Calculated properties

the MnFeS3 (010) surface (P21/m, No. 11) (8.1 Å thick film) was studied in HSEsol, where its largest single-site spin moment (m_max) equals 3.363 Bohr magnetons.

PdFeOTe (P4/nmm, No. 129) was studied in LDA+SOC, where its D(E) averaged from about 0.2 eV below to about 0.2 eV above E_F equals 0.791 states/eV per atom, its largest single-site spin moment (m_max) equals 2.596 Bohr magnetons and its largest magnitude of the atomic orbital moment μ_L equals 0.077 Bohr magnetons.

the Ni2Cu (001) surface (C2/c, No. 15) (6.1 Å thick film) was studied in HSEsol (remark: doubtful: the cells may be in different spin or electronic states, so their differences needn't come from the stated change), where its D(E) averaged from about 0.2 eV below to about 0.2 eV above E_F equals 0.209 states/eV per atom, its spin polarization near the Fermi level equals -0.20 % and its largest single-site spin moment (m_max) equals 0.962 Bohr magnetons.

Gold substituting for palladium in CoPdZn6 (P4/mmm, No. 123) (site fraction 1/4) was studied in PET-OMat-S (machine-learned potential), where its substitution energy equals 0.89 eV.

Arsenic substituting for selenium in Sn3Ge4SeTe6 (R3m, No. 160) (site fraction 1/4) was studied in rev-vdW-DF2 (remark: doubtful: it includes the strain energy of another functional's geometry), where its substitution energy equals 0.96 eV.

Within r2SCAN, the Ca3InO (11-20) surface (P63/mmc, No. 194) (13.7 Å thick film) is found to have a workfunction of 3.36 eV.

Within PBEsol, a neutral nitrogen-site vacancy (site 4 of 4) in In3Al3B2N8 (Cmm2, No. 35) (32-atom supercell) is found to have a net spin magnetization integrated over the cell of 0.998 Bohr magnetons and a largest single-site spin moment (m_max) of 0.095 Bohr magnetons.

Within r2SCAN, magnesium substituting for scandium (site 2 of 3) in Sc5Si6 (P2/m, No. 10) (site fraction 1/20) is found to have a substitution energy of 2.04 eV.

Within PBEsol+DMFT, the Hf4VN4 (110) surface (I4/m, No. 87) (9.8 Å thick film) is found to have a largest persistent d-electron local moment in the paramagnet of 0.835 Bohr magnetons, a largest equal-time local magnetic moment of any d shell of 1.996 Bohr magnetons and a quasi-particle mass in units of the bare band mass of 1.477.

Within LDA, the La6PSb5 (010) surface (C2/m, No. 12) (6.8 Å thick film) is found to have a calculated band gap of 0.00 eV.

MnCo4Ni4 (I4/mmm, No. 139) was studied in r2SCAN, where its elastic stiffness constant C13 equals 170.8 GPa, its elastic stiffness constant C33 equals 275.1 GPa, its elastic stiffness constant C44 equals 138.4 GPa, its largest single-site spin moment (m_max) equals 3.563 Bohr magnetons, its polycrystalline Poisson's ratio ν (Hill average) equals 0.304 and its polycrystalline longitudinal sound velocity equals 6.003 km s⁻¹.

NiC2O4 (P21/c, No. 14) was studied in B1WC (remark: not the ground state), where its calculated largest E_g near the Fermi energy equals 3.486 eV, its calculated energy gap between occupied and unoccupied states equals 3.486 eV and its largest single-site spin moment (m_max) equals 1.715 Bohr magnetons.

Within MS1, substitutional molybdenum in fcc Ir (Fm-3m, No. 225) (site fraction 1/27) is found to have a D(E) averaged from about 0.4 eV below to about 0.4 eV above E_F of 0.786 states/eV per atom.

Within r2SCAN, iodine substituting for tellurium (site 1 of 2) in Y4SnPTe2 (P2/m, No. 10) (site fraction 1/8) is found to have a D(E) averaged from about 0.4 eV below to about 0.4 eV above E_F of 0.331 states/eV per atom.

Within r2SCAN, the CoNi5 (001) surface (P2/m, No. 10) (12.0 Å thick film) (remark: doubtful: it includes the strain energy of another functional's geometry) is found to have a surface formation energy of 2.04 J m⁻².

Within HSEsol, the Pb3Sn2Se2Te3 (11-20) surface (R3m, No. 160) (6.6 Å thick film) (remark: doubtful: it includes the strain energy of another functional's geometry) is found to have a surface formation energy of 0.43 J m⁻².